Simulation summary

formula & system & method & remark & result \\
\hline
the gas-phase dissociative electron attachment e⁻ + ZnMe(CF3) → ZnMe + CF3⁻ & - & B2GP-PLYP-D3(BJ)//ωB97X-D3(BJ) & not checked against measurements & thermodynamic energy threshold E$_{thr}$ at 0 K 1.49 eV \\
SiHBr2 adsorbed on Si-terminated HfSi(210) (axes b < c < a) & - & optB88-vdW//rev-vdW-DF2 & the same calculation in rev-vdW-DF2 missed its lab check; some starts fell apart, so it may be short-lived & energy of formation from HBr(g), SiH$_4$(g) and H$_2$(g) -3.54 eV \\
an O vacancy near the interface of Al2O3 on GaN(0001) & 1.1 Å into the amorphous Al2O3 from interface 1, the Ga face, (0001), of GaN against Al2O3, at a site bonded to 2 Al + 1 Ga, Fermi level at the VBM of GaN, against O2 molecules & HSE06 hybrid DFT & one site in one model; includes a wider rearrangement of the stack; a lower structure may be missing; not checked against measurements & E$_f$ (q = +2) 0.83 eV \\
amorphous In-Ga oxide (In:Ga = 3:1) & O atom (bonded to 2 In and 2 Ga at 1.91 to 2.37 Å), defect-free, quenched sample 3 & r2SCAN with semicore states & such values missed their lab check; a learned potential made the glass & C_Q (e²qQ/h) of ¹⁷O 3.28 MHz \\
gaseous [InH2(NMe2)]2 & - & PBE0-D3(BJ) & - & dipole moment 0.21 D; E(HOMO) -6.87 eV; calculated H-L gap 6.31 eV; ZPE 498.8 kJ mol⁻¹; S° at T = 298 K 481 J/(mol K); harmonic frequency of the mode with the highest IR intensity 572 1/cm \\
single gas-phase pair of neutral Nb and Sb atoms & lowest potential curve found, separated-atom asymptote set to zero & scalar-relativistic LDA & not checked against measurements & interaction energy at a separation of 0.35 Å 8244.0 eV; interaction energy at a separation of 0.4 Å 5649.1 eV; interaction energy at a separation of 0.45 Å 4036.5 eV; interaction energy at a separation of 0.5 Å 2994.5 eV; interaction energy at a separation of 0.6 Å 1724.0 eV; interaction energy at a separation of 0.7 Å 1006.8 eV \\
homogeneous gas reaction in which BCl$_3$ and AlH$_3$ swap ligands to yield BHCl$_2$ and AlH$_2$Cl & - & transition-state theory with Eckart tunneling on ωB97M-V//ωB97X-D3(BJ) & not checked against measurements; in ωB97M-V at 300 °C it's limited by collisions, so only an upper bound; overstated, as the saddle lies below the reactants; a second search found a slower path, over a saddle & log10(k$_∞$/cm³ molecule⁻¹ s⁻¹) at 100 °C -9.3; log10(k$_∞$/cm³ molecule⁻¹ s⁻¹) at 200 °C -9.3; log10(k$_∞$/cm³ molecule⁻¹ s⁻¹) at 300 °C -9.3; log10(k$_∞$/cm³ molecule⁻¹ s⁻¹) at 400 °C -9.2 \\
gas-phase reaction Pd(EtCp)2 → Pd(EtCp) + EtCp & - & a collision-limit estimate on PBE0-D3(BJ) & not checked against measurements; a ground state's spin is unsure & upper-limit estimate of log10(k$_∞$ / s⁻¹) at T = 200 °C -6.7; upper-limit estimate of log10(k$_∞$ / s⁻¹) at T = 300 °C -1.9; upper-limit estimate of log10(k$_∞$ / s⁻¹) at T = 400 °C 1.4 \\
amorphous Al2O3 with 7.2 OH per nm² & reaction [CH3S]* + Mo(CO)6 → [CH3S]Mo(CO)5* + CO at a full inhibitor layer of methanethiol (bound by MeSH + OH* → CH3S* + H2O; 4.5 per nm²), less one molecule per cell,, 1.11 nm² cell, gas at 10 Pa & transition-state theory on ωB97M-V//r2SCAN+rVV10 & not checked against measurements; an unconfirmed saddle; one patch of a glass that a learned potential made; the slab has a lower form; with estimated vibrations & log10 of the net rate per site in s⁻¹ at 150 °C, ignoring competing reactions -4.7; log10 of the net rate per site in s⁻¹ at 250 °C, ignoring competing reactions -3.8; log10 of the net rate per site in s⁻¹ at 350 °C, ignoring competing reactions -3.3 \\
Mg_i in amorphous MgAl$_2$O$_4$ & charge state q = 0, lowest-energy site per supercell, averaged over supercells & r2SCAN meta-GGA & a learned potential made the glass; charge or spin leaves the guest in some cells & Bader charge on the Mg atom 1.74 e; spin moment of the whole cell (N↑ − N↓) 0 μ_B \\
4-formula-unit SrTiO$_3$ perovskite supercell with 1 Hf substituted for Ti & coherently strained (001) film, biaxial ε$_∥$ = -2%, P4 symmetry & DFT-LDA & not checked against measurements; for one orientation of the dopants & elastic strain energy relative to the stress-free state 23.3 meV per formula unit; mean in-plane stress (positive for tension) -4.7 GPa \\
TaN(001)/a-SiO$_2$/TaN(001) stack with 4.0 extra O atoms per nm² & mean line of the regular N atoms inside the electrode in a stack & r2SCAN ΔSCF & one small model of the interface & N 1s binding energy relative to the Fermi level, calibrated to one measured line 398.04 eV \\
surface dissociation step C$_2$H$_6$* + * → C$_2$H$_5$* + H* on Si/Ti-terminated Ti$_5$Si$_3$(0001) & - & r2SCAN+rVV10//rev-vdW-DF2 & the same calculation in rev-vdW-DF2 missed its lab check; run without spin, with rev-vdW-DF2's change with spin added; the program warned about an electronic state & reaction barrier measured from the adsorbed reactant 0.34 eV; E$_{TS}$ relative to the gas-phase reactant -0.08 eV \\
aqueous-phase Si–H scission of Si(OH)$_3$-H by the OH⁻ ion & extra explicit waters: 3, etchant: 1 M, mechanism: associative & ωB97M-V/C-PCM//B3LYP-D4 & this method missed its lab check; the change with temperature is unreliable & log10 k (Eyring, per bond, k in s⁻¹, 80 °C, 1 M etchant) 6.0 \\
gas-phase reaction BH2(OEt) → BH + EtOH & - & transition-state theory on r2SCAN-D4//PBE0-D3(BJ) & not checked against measurements; the saddle lies below the separated products; the program warned about an electronic state & log10(k∞/s⁻¹) at 200 °C -40.1; log10(k∞/s⁻¹) at 300 °C -30.0; log10(k∞/s⁻¹) at 400 °C -23.0 \\
Si(111), with one H on each top Si atom, after replacing 7.8 H per nm² by I & 1.15 nm² cell & r2SCAN+rVV10 & - & initial mean Bader charge of surface Si later bonded to 1 added I 0.67 e; average Bader charge on surface Si atoms with 1 added I, after surface modification 0.46 e; starting mean length of the surviving Si–Si back bonds at surface Si to which 1 added I will be bonded 2.346 Å; average backbond length to Si after the modification for surface Si bound to 1 of the added I (intact backbonds only) 2.347 Å \\